Simulation summary

compound, symmetry, theory, remark, bulk modulus B0 [GPa]
PbGe₃, I-42d, PET-OMAD-S (machine-learned potential), -, 49
HfTi₂Ir₉, P-3m1, DFT-PBEsol, -, 322
CdHg₂Zn₃Te₆, Pmm2, Stillinger-Weber (force field), -, 47
V₃CrMo, Cmcm, DFT-PBEsol, -, 228
Ga₂AlPSb₂, I-4m2, PET-OMat-S (machine-learned potential), -, 64
ZnGa₆SiN₈, P-42m, PET-MAD-S 1.6 (machine-learned potential), -, 190
Mg₄RhNi, P4/mmm, DFT-PBEsol, -, 66
KInSi, P-6m2, PET-MAD-S 1.6 (machine-learned potential), -, 33
FeMo3Al2, P3m1, DFT-PBEsol, not the ground state, 198
ZnPb2Se3, P-3m1, DFT-PBEsol, -, 61
Ca3ZnAl3Ge2, P-62m, PET-OMat-S (machine-learned potential), -, 54
SrGeN₂, I-42d, DFT-PBEsol, -, 116